Simulation summary

We ran r2SCAN on TlSbF$_4$ (P2$_1$/c) and found that its energy offset between the first and second valence bands is 0.14 eV.
We ran r2SCAN+rVV10 on ClF (P2$_1$/c) and found that its energy offset between the first and second valence bands is 0.12 eV.
We ran r2SCAN+rVV10 on GaK$_3$Cs$_6$Sb$_4$ (P6$_3$/mmc) and found that its energy offset between the first and second valence bands is 0.00 eV.
We ran r2SCAN on CsZr$_2$As$_3$O$_{12}$ (R$\bar{3}$c) and found that its energy offset between the first and second valence bands is 0.00 eV.
We ran r2SCAN on SnS$_2$O$_8$ (P2$_1$/c) and found that its energy offset between the first and second valence bands is 0.00 eV.
When RhPmH$_6$ (R$\bar{3}$m) is calculated with r2SCAN, the energy offset between the first and second valence bands is 0.00 eV.
When Ca2SmTaO6 (Pc) is calculated with r2SCAN, the energy offset between the first and second valence bands is 0.00 eV.
When Al$_5$AgTe$_8$ (F$\bar{4}$3m) is calculated with r2SCAN+rVV10, the energy offset between the first and second valence bands is 0.04 eV.
When Na2LaInCl6 (R3) is calculated with r2SCAN+rVV10, the energy offset between the first and second valence bands is 1.59 eV.
We ran r2SCAN+rVV10 on C$_{14}$H$_{13}$NO$_7$ (P2$_1$) and found that its energy offset between the first and second valence bands is 0.00 eV.
We ran r2SCAN on AgSi$_2$BO$_6$ (C2/c) and found that its energy offset between the first and second valence bands is 0.19 eV.
We ran r2SCAN+rVV10 on RbDyMgTe3 (Cmcm) and found that its energy offset between the first and second valence bands is 0.01 eV.